Computed values

An In atom (bonded to 5 O; 2.72 Å from the defect) at interstitial H (charge +1; as a hydroxyl; nearest metals Zn at 2.6 Å, In at 2.6 Å, In at 2.7 Å, Zn at 2.9 Å and Ga at 3.2 Å) in amorphous InGaZnO4 quenched at 270 K/ps was studied in LAK on r2SCAN geometries (remark: such values missed their lab check, which had only other elements; a learned potential made the glass; includes a lasting rearrangement of the glass), where its C_Q (e²qQ/h) of ¹¹⁵In equals 208 MHz.
Within HSE06 on r2SCAN geometries, an O atom (bonded to 1 Ga and 2 Zn; to 1 Ga and 3 Zn without the defect; 1.72 Å from the defect) at interstitial H (charge -1; as a hydroxyl; nearest metals Ga at 2.5 Å, Zn at 2.6 Å, Zn at 2.7 Å, Zn at 2.8 Å and Ga at 2.8 Å) in a-GaZnO (Ga:Zn = 1:2) (remark: such values missed their lab check; a learned potential made the glass; metals trap two of the electrons, and in HSE06 such forms are almost never as stable as charge +1; the sign means little, as η is near 1) is found to have a C_Q (e²qQ/h) of ¹⁷O of -4.05 MHz.